First-principles data

Compound & Theory & Remark & Calculated gap with tail states [eV] \\
\hline
amorphous SiO2-MgO (35 mol% MgO, balance SiO2) & HSE06 & a learned potential made the glass & 5.500 \\
amorphous Mg0.45Si0.4Ta0.15OxNy (N/(N+O) = 0.08) & r²SCAN & a learned potential made the glass & 3.639 \\
amorphous Si0.68Sr0.32OxNy (N/(N+O) = 0.14) & HSE06 & a learned potential made the glass & 4.508 \\
amorphous Si0.55Al0.45OxNy (N/(N+O) = 0.1) & HSE06 & a learned potential made the glass & 4.995 \\
amorphous Al2O3-SiO2-MgO (34.1 mol% MgO and 22 mol% Al2O3, balance SiO2) & HSE06 & a learned potential made the glass & 5.272 \\
amorphous Si58Y29Ta13 oxynitride with 12% N & HSE06 & a learned potential made the glass & 4.685 \\
amorphous Si63Al28La9 oxide & HSE06 & a learned potential made the glass & 5.887 \\
amorphous MgO-SiO2-TiO2 (36 mol% SiO2 and 9 mol% TiO2, balance MgO) & HSE06 & a learned potential made the glass & 4.516 \\
amorphous Si79Mg16Ta5 oxide & r²SCAN & a learned potential made the glass & 4.204 \\
amorphous Y36Si34Al30 oxide & HSE06 & a learned potential made the glass & 5.576 \\
amorphous Si80La20 oxide & HSE06 & a learned potential made the glass & 5.698 \\
amorphous Si42Al38Y20 oxide & r²SCAN & a learned potential made the glass & 4.516 \\